DFT (r2SCAN) gives Sn incorporated on the Ga sublattice (site 2 of 2) in MgScIr4Ga2 [P4/mmm, no. 123] (25% Sn) a D(E) averaged from about 0.4 eV below to about 0.4 eV above EF of 0.147 states/eV per atom.